Calculated properties

- willemite-type zinc orthogermanate: BEEF-vdW lattice constant a 14.502 Å, lattice constant c 9.699 Å; vs experiment: a = 14.22, c = 9.48 Å